formula; symmetry; functional; remark; mh* (harmonic average over directions) [m_e]
TaVO4; P-4m2, tetragonal; PBE; doubtful: the gap is so narrow that the bands may be inverted; 2.268